DFT results

Al_1 on W(100) by transition-state theory on RPBE with r2SCAN+rVV10's prefactor (remark: the same calculation in r2SCAN+rVV10 missed its lab check on barriers) -> surface-diffusion hop rate per path, second-lowest-barrier direction, 25 °C 3.2e-14 s⁻¹, surface-diffusion hop rate per path, second-lowest-barrier direction, 100 °C 6.4e-09 s⁻¹, surface-diffusion hop rate per path, second-lowest-barrier direction, 250 °C 0.0072 s⁻¹, surface-diffusion hop rate per path, second-lowest-barrier direction, 400 °C 16 s⁻¹
a single Cl adatom on bare α-quartz SiO2(0001), closed by siloxane bridges by transition-state theory on HSE06//r2SCAN+rVV10 (remark: the same calculation in r2SCAN+rVV10 missed its lab check on barriers; the prefactor is assumed, and may be tenfold off; only a scale, as the barrier is under 3 kT) -> surface-diffusion hop rate per path, second-lowest-barrier direction, 25 °C 1.8e+12 s⁻¹, surface-diffusion hop rate per path, second-lowest-barrier direction, 100 °C 2.9e+12 s⁻¹, surface-diffusion hop rate per path, second-lowest-barrier direction, 250 °C 5.4e+12 s⁻¹, surface-diffusion hop rate per path, second-lowest-barrier direction, 400 °C 8.1e+12 s⁻¹
Ag_1 on Rh(110) by transition-state theory on RPBE with PBEsol's prefactor (remark: the same calculation in r2SCAN+rVV10 missed its lab check on barriers) -> surface-diffusion hop rate per path, second-lowest-barrier direction, 25 °C 1.1 s⁻¹, surface-diffusion hop rate per path, second-lowest-barrier direction, 100 °C 340 s⁻¹, surface-diffusion hop rate per path, second-lowest-barrier direction, 250 °C 240000 s⁻¹, surface-diffusion hop rate per path, second-lowest-barrier direction, 400 °C 9e+06 s⁻¹